Simulation summary

1. Al2As6Ga5Sb (space group R3m, #160): SCAN (remark: doubtful: it includes the strain energy of another functional's geometry) formation energy -0.37 eV/atom
2. Li2Dy3Ni2 (space group Pbcm): PBE formation energy -0.15 eV/atom
3. S4VZr (space group P-3m1, #164): PBE (remark: doubtful: it includes the strain energy of another functional's geometry) formation energy -1.22 eV/atom
4. Li2BiNbO6 (space group R-3): PBE formation energy -1.86 eV/atom